formula & system & theory & remark & (+1/0) charge transition level above the VBM of monolayer WS2 [eV] \\
\hline
vacant O site near the amorphous HfO2/monolayer WS2 interface & 3.2 Å into the amorphous HfO2 from interface 1, at a site bonded to 3 Hf & TASK & one site in one model; one charge is only metastable; the same calculation in HSE06 missed its lab check & 2.81 \\